Crystal, Case, Functional, Remark, C 1s core-level binding energy relative to EF (calibrated against one experimental peak) [eV]
clean Rh(111), "C atom (in C5H4; bonded to H and 2 C, and to Rh of the surface; one of 4 alike) of the adsorbed product of the step C5H5* → C5H4* + H* (earlier: Cp is adsorbed alone), at a coverage of 1.01/nm²", r2SCAN ΔSCF on r2SCAN+rVV10 geometries, "its lab check passed, but had no case like this; the product may have lower forms", 283.73